| formula | symmetry | case | functional | remark | result |
|---|---|---|---|---|---|
| dissociation of aqueous [MoO(H2O)5]²⁺ into [Mo(OH)3(H2O)3]⁺ and H⁺ | - | - | r2SCAN-D4/SMD//B3LYP-D4 with no outer waters and a literature proton hydration energy | the same calculation in ωB97M-V/SMD missed its lab check; the method's mean absolute error on like measurements is 4.0 log units | acid ionization constant (pK_a) at 25 °C -5.0 |
| RP-structured Ca2TiO4 | - | (001) film, in-plane strain εxx = εyy = -2%, space group Pbca, ideal RP cell frame with a ≤ b | DFT (LDA) | the same calculation in PBEsol on the r2SCAN+rVV10 structure missed its lab check | optical dielectric constant along the a axis 5.24; ε^∞_bb 5.24; ε∞ (E ∥ c) 4.88 |
| polar orthorhombic (Pca21) ZrO2 with Sr on 3.12% of the cation sites and compensating vacancies on 1.56% of the O sites | - | (111) film at +2% biaxial strain, one quasi-random Zr31SrO63 cell, uniform polarization reversal with the polar and spacer layers swapping roles | DFT-PBEsol | not checked against measurements | polarisation switching barrier 29.6 meV per formula unit; energy of the switched state referenced to the as-built state, dopants staying on the same sites 12.0 meV per formula unit; spontaneous polarization Ps (half the switched charge along c) 44.7 μC cm⁻² |
| amorphous multicomponent oxide with In, Ga and Zn cations in a mole ratio of 3:2:1 | - | O atom (bonded to 2 In and 1 Ga at 1.85 to 2.25 Å), pristine structure from quench run 1 | DFT-r2SCAN | such values missed their lab check; a learned potential made the glass | nuclear quadrupole coupling constant C_Q of ¹⁷O 5.11 MHz; EFG asymmetry parameter η 0.32 |
| amorphous Al2O3 with 7.2×10¹⁴ OH/cm² | - | reaction CoCp(CO)2 → Co(CO)2* + C5H5* (CoCp(CO)2 = dicarbonyl(cyclopentadienyl)cobalt), A = 1.11 nm² per cell | optB88-vdW//r2SCAN+rVV10 | not checked against measurements; one patch of a glass that a learned potential made; other bonds change too; the product is barely a minimum; the slab has a lower form | energy of the adsorbed products relative to the separated reactants 1.23 eV |
| Mo occupying Si sites at the coincidence-lattice interface of tetragonal MoSi2(110) against Ta-terminated TaN(0001) (WC structure) | - | antisite areal density 1/0.71 nm⁻², 4:9 coincidence-site supercell, twisted by 0.1°, with 2.8% and 2.5% strain on TaN | DFT-PBEsol | the same calculation in r2SCAN missed its lab check; an idealized interface, with no sites tried inside the TaN; the conductor would break within itself first | Rice–Wang change in the work of separation per antisite atom on the MoSi2 fracture surface (negative if embrittling) -0.11 eV |
| bare RuAl (110) substrate | - | surface Ru atom (bonded to H, 6 Al and 4 Ru; 0.1 Å above the adsorbate-free surface's top heavy atom) beside reacted MeSH (split into CH3S (on Ru) and H (on Ru)), coverage = 1.00/nm2 | r2SCAN+rVV10 | other products may be lower | Ru-H bond distance 1.84 Å; Ru-Al bond length (min) 2.57 Å; maximum Ru–Al bond length 2.62 Å; length of the shortest ruthenium–ruthenium bond 2.97 Å; maximum Ru–Ru bond length 3.04 Å |
| an O vacancy with added 2 F near the interface of amorphous Al2O3 on amorphous In3GaZn2O8 | - | 6.7 Å into the amorphous In3GaZn2O8 from interface 2 | DFT-r2SCAN | one site in one model; the defect moves or rebonds away from this site; a lower structure may be missing; not checked against measurements | Eb (positive = bound) vs. 2 isolated interstitial F atoms 5.9 Å into a-In3GaZn2O8, EF at the VBM of a-In3GaZn2O8 -0.25 eV; energy gained by binding 2 separate interstitial F atoms from 5.9 Å into a-In3GaZn2O8 (positive if bound), EF at the middle of the a-In3GaZn2O8 band gap -0.25 eV; binding energy (positive if bound) relative to 2 separate atoms of interstitial F 5.9 Å into the amorphous In3GaZn2O8, Fermi level at the CBM of amorphous In3GaZn2O8 -0.25 eV |
| bare wz-ZnO(10-10) | - | ligand transfer O* + MoF6 → O-MoF5* + F*, which hands F to a top Zn atom (originally bonded to 3 O), surface area of 1.34 nm² per cell | rev-vdW-DF2//r2SCAN+rVV10 | not checked against measurements | reactant adsorption energy before reaction (negative means binding) -1.76 eV; reaction energy ΔEr from the isolated reactants to the product -1.63 eV |
| γ-InSe | - | Mg interstitial (Mg_i) | DD-RSH-CAM | - | minimum Mg–Se interatomic distance in charge state +2 2.76 Å; minimum Mg–Se interatomic distance in charge state +1 2.71 Å |
| fluorine-covered α-cristobalite SiO2(101) at 4.9 F atoms/nm² | - | etch step (*O)2SiF2 + CF2(g) → (*O)SiF2-CF2-*O (CF2 inserting into the Si-O back bond; once the site has reacted with 1 HF), simulation cell of 1.63 nm² | RPBE//r2SCAN+rVV10 | r2SCAN+rVV10 missed its lab check on barriers | activation barrier relative to the adsorbed reactants 0.71 eV; ΔETS vs. isolated reactants 0.79 eV; Ea,rev 0.96 eV; overall Ea (max. rise from any state to a later state) 0.79 eV |
| monoclinic HfO2 | - | Li incorporated on the Hf sublattice (Li_Hf), most stable configuration of each charge state | DFT-r2SCAN | not checked against measurements | lowest of the three principal elastic dipole components, charge -3, Fermi level pinned to the VBM (positive = lattice dilation) 1.6 eV; intermediate principal value of the elastic dipole tensor (positive = expansive) for charge state -3, Fermi level at the VBM 3.2 eV; largest elastic dipole eigenvalue at charge -3, Fermi energy at the valence-band maximum (positive if the lattice expands) 15.3 eV |
| SiF2N(CH3)2 on Co/Si-terminated CoSi(100) | - | - | r2SCAN+rVV10//rev-vdW-DF2 | the same calculation in rev-vdW-DF2 missed its lab check; the slab's lower magnetic state isn't used | formation energy relative to CH4(g), NH3(g), SiH4(g), HF(g) and H2(g) -3.21 eV |
| Si3N4 | P63/m | β-Si3N4-type structure, in tension along [2-1-13], other stresses relaxed | DFT-r2SCAN | - | lowest phonon frequency (of the zone-centre optical modes, negative if imaginary, at 19.2% tensile strain) 4.87 THz |
| 4H-SiC | - | Pd interstitial (Pd_i) | r2SCAN with HSE06 band edges | a lower state may be missing; less sure for a partly filled d or f shell; the host's gap may be too narrow | charge-state transition level (2+/+) referenced to the VBM 0.35 eV; charge-state transition level (2+/+) under the CBM 2.79 eV; charge-state transition level (+/0) referenced to the VBM 1.11 eV; charge-state transition level (+/0) under the CBM 2.03 eV |
| BaAu2 | P6/mmm | r2SCAN structure | r2SCAN + spin-orbit coupling | - | G/A (ballistic) across (0001) 0.203 ×10¹⁵ S/m²; G/A (ballistic) across (10-10) 0.339 ×10¹⁵ S/m²; G/A (ballistic) across (11-20) 0.339 ×10¹⁵ S/m²; G/A (ballistic) across (10-11) 0.307 ×10¹⁵ S/m² |
| otherwise H-covered Si(110) | - | band of the rock of SiH3 bonded to Si (2 modes per cell) at the reacting site after the step Si2H6(g) → Si2H5* + H* (at two bonded surface atoms (bare Ge and bare Ge)), 1.3 nm² cell | DFT-PBEsol | the product may have lower forms | intensity-weighted ⟨ν̃_harm⟩ 476 1/cm |
| P at the Σ13 (31-40)[0001] symmetric tilt grain boundary in hcp Ru | - | one solute atom per 0.83 nm² | RPBE | the same calculation in r2SCAN missed its lab check | minimum segregation energy over all sites, relative to a substitutional site in bulk Ru (negative if bound) -2.09 eV |
| low-density amorphous structure of InGaZnO4 at 5.53 grams per cubic centimetre | - | O atom (bonded to 2 In, 1 Ga and 1 Zn at 1.86 to 2.32 Å), pristine structure from quench run 7 | LAK on r2SCAN geometries | such values missed their lab check; a learned potential made the glass | nuclear quadrupole coupling constant C_Q of ¹⁷O 4.20 MHz |
| near-interfacial dangling bond on a C atom that replaces a top-layer Si and bonds to three other C atoms in SiO2-covered polar-face 4H-SiC (model 4) | - | 0.9 Å into the 4H-SiC from interface 1, the Si face, (0001), of 4H-SiC against SiO2, total charge 0, reaction: C-H + HF → C-F + H2 | RPBE | one path at one site in one model; an end point may not be fully relaxed; more than one step, with one saddle converged; a lower spin state wasn't relaxed; not checked against measurements | energy of the transition state with respect to a lone neutral passivated site and a free HF molecule 4.76 eV |
| wurtzite GaN | P63mc | Mg on Ga's site next to interstitial H, charge 0, Cs symmetry | PBEsol at r2SCAN's lattice | - | length of the defect's H-N bond 1.043 Å; d(H···N) from the defect H to the closest acceptor it faces 2.229 Å |
| CH3C* ⟶ CH2C* + H* at the Si-terminated (011) facet of RhSi (MnP structure type, lattice constants b < a < c) | - | - | rev-vdW-DF2 | - | carbon-hydrogen distance in the activated complex (bond being broken) 1.53 Å; modulus of the imaginary harmonic frequency of the transition structure on a rigid slab 885 1/cm; net adsorbate charge at the transition state from Bader analysis -0.91 e; change in forward activation energy on including zero-point energy -0.14 eV |
| zinc-blende InP | F-43m | As on In's site, neutral | DFT-HSE06 | from a small supercell, whose images affect the defect strongly | separation between the arsenic atom and each of its 4 nearest phosphorus atoms 2.54 Å; radial force constant kr between As and each of its 4 nearest P neighbours 3.0 eV/Å² |
| clean Ir(111) surface | - | Cl atom (bonded to 3 Ir of the surface) of reacted HCl (split into Cl (on Ir) and H (on Ir)), coverage = 0.98/nm2 | PBEsol ΔSCF on r2SCAN+rVV10 geometries | not checked against measurements; other products may be lower | Cl 2p3/2 core-electron binding energy shift (ΔCEBE) relative to Cl bound to H in an isolated HCl molecule once the adsorbate-free substrate's work function is added -2.81 eV |